formula; symmetry; system; theory; remark; result
Cd3SbBr3; Pm-3m; -; DFT-r2SCAN; -; atomic volume 29 Å^3/atom
Mg5SSeTe3; R3m; -; r2SCANh; -; calculated lowest direct bandgap 2.772 eV
C6H18B3Cl6N3Ge3; R3c; in the C6H18B3Cl6N3Si3 lattice; rVV10; -; "elastic modulus C33 23.29 GPa; elastic modulus C44 5.65 GPa; ν_VRH 0.307"
Bi2Si3Se9; P63/m; -; TASK; -; m_e* 0.73 m₀
MgPd5Al4; P4/mmm; -3% biaxial strain in the (100) plane; DFT-PBEsol; doubtful; strain energy per atom 10.94 meV/atom
Ta2P; I4/mcm; -; vdW-DF3-opt2; -; electronic DOS in a window of about ±0.2 eV centered on the Fermi energy 0.710 states/eV per atom
C14H20AgF12N2O2; P2/c; -; rVV10; -; atomic volume 10 Å^3/atom
YZr3N4; P63/mmc; -; DFT-r2SCAN; -; "electronic DOS in a window of about ±0.4 eV centered on the Fermi energy 0.295 states/eV per atom; isotropic shear modulus μ (Hill approximation) 150.5 GPa; E_VRH 371.7 GPa; elastic modulus C11 428.5 GPa; elastic modulus C12 130.9 GPa; elastic modulus C13 137.9 GPa"